DFT results

free-standing α-PbO2-type (Pbcn) TiO2(001) slab with 2 cation layers, clean slab, indexed to a 4.5 × 5.5 × 4.9 Å bulk cell
functional: one-shot HSE06 on r2SCAN+rVV10 orbitals and geometries
remark: not checked against measurements; the film left that phase as it relaxed, and what it became depends on the search; these methods wrongly put other TiO2 phases below rutile
energy relative to bulk rutile (P42/mnm): 748.6 meV per cation